First-principles data

compound  system  functional  remark  thermodynamically stable charge state with E$_{F}$ at the valence band maximum of amorphous Si$_{3}$N$_{4}$ [e]  equilibrium defect charge in the n-type limit, E$_{F}$ = E$_{C}$ of amorphous Si$_{3}$N$_{4}$ [e]
N vacancy with added O near the interface of SiO2 on Si3N4  1.1 Å into the amorphous SiO2 from interface 1  r²SCAN  one site in one model; shallow levels aren't counted  1  -1